Calculated properties

At the r2SCAN+rVV10 level, a 2D slab of V₃Te₂ (vanadium telluride) (I4/mmm, no. 139) (3-layer) shows an E_vac − EF of 4.00 eV.